DFT results

[B3LYP-D4/C-PCM] the transition state in the aqueous cleavage of the Ti-N bond of TiF3-NH2 (a cluster model of the oxidised surface of a nitride of Ti) by acid hydrolysis with H3O⁺, 3 further explicit waters, etchant at 1 mol/L, hydrolysis; at this point: Ti-N breaks: Ti–N distance to the leaving group = 3.232 Å, magnitude of the imaginary frequency ν‡ = 125 cm-1